Computed values

Calculations on Al2Hf2Zn in C2/m, No. 12 with r2SCAN meta-GGA yield an interband ε2 (3 eV) of 13 and an interband ε2 (5 eV) of 13.
With r2SCAN+rVV10 shifted to the HSE06 gap, we obtain for Tl2Ce2US6 in C2/m a refractive index at 589 nm (perpendicular to the ab plane) of 2.27, a refractive index at 589 nm (along a) of 2.36 and a refractive index at 589 nm (along b) of 2.46.
Calculations on F8NpRbTl2 in I-4m2, No. 119 with r2SCAN meta-GGA yield a site moments (Np) of 1.83 μB.
Calculations on LaSbSrTe in R3m, No. 160 with r2SCAN+rVV10 yield an electrons per atom (filled shells, La 5d) of 1.9, an electrons per atom (filled shells, La 4f) of 0.2, a band centre from the valence band top (filled shells, La 4f) of -1.00 eV, an electrons per atom (filled shells, Sb 5s) of 1.6, a band centre from the valence band top (filled shells, Sb 5s) of -7.93 eV and an electrons per atom (filled shells, Sb 5p) of 4.3.
With HSE06 hybrid DFT, we obtain for In3S4 in Fd-3m a calculated band gap of 0.00 eV.
With r2SCAN+rVV10, we obtain for F4GaH4N in I4/mcm, No. 140 a mean Bader charge (N) of -1.12 e, a mean Bader charge (H) of 0.51 e, a mean Bader charge (Ga) of 2.21 e and a mean Bader charge (F) of -0.78 e.
With r2SCAN meta-GGA, we obtain for Hf3ZrO8 in P1 an electrons per atom (filled shells, Hf 5d) of 1.6, a band centre from the valence band top (filled shells, Hf 5d) of -3.42 eV, an electrons per atom (filled shells, Zr 4d) of 1.7, a band centre from the valence band top (filled shells, Zr 4d) of -3.37 eV, an electrons per atom (filled shells, O 2p) of 4.9 and a band centre from the valence band top (filled shells, O 2p) of -2.38 eV.
With r2SCAN meta-GGA, we obtain for Au2Pd2Zn in C2/m, No. 12 an interband ε2 (0.5 eV) of 59, an interband ε2 (0.75 eV) of 25, an interband ε2 (1 eV) of 18, an interband ε2 (1.25 eV) of 17, an interband ε2 (1.5 eV) of 16 and an interband ε2 (2 eV) of 14.